DFT results

formula & symmetry & theory & result \\
\hline
Ag3TcCl7 & Cm & r2SCAN+rVV10 & nearest neighbours (Tc–Cl) 2.34 Å; nearest neighbours (Ag–Cl) 2.53 Å \\
C4H8BF4N5 & P-1 & r2SCAN+rVV10 & electron density of states mass 9.4 m_e; effective density of conduction states at 300 K 7.2e+20 per cm³; distance to the next conduction band 0.20 eV; hole mass 4.6 m_e; hole density of states mass 9.4 m_e; effective density of valence states at 300 K 7.2e+20 per cm³ \\